* (0001)-oriented wurtzite Al₀.₆₇Sc₀.₃₃N between shorted (110)-oriented molybdenum electrodes, 8 cation planes thick, ordered alloy with zigzag chains of the rarer cation, at +1% biaxial strain, bcc Mo strained to fit the film, abrupt single-domain model, at the interface that the polarization points away from: r²SCAN+rVV10 (remark: not checked against measurements) areal density of N(film)–Mo(electrode) contacts 18.9 per nm², minimum distance between N in the film and Mo in the electrode 2.06 Å, average N(film)–Mo(electrode) contact distance 2.33 Å, areal density of Al(film)–Mo(electrode) contacts 13.0 per nm², minimum distance between Al in the film and Mo in the electrode 2.64 Å, average Al(film)–Mo(electrode) contact distance 2.90 Å